Calculated properties

cubic Pd₂Al₃Sn (space group #224) / MS2 (remark: doubtful: it includes the strain energy of another functional's geometry) / energy relative to the composition-weighted average of PdAl₂ and PdSn₂ in their Fm3̄m forms: 4.272 meV atom⁻¹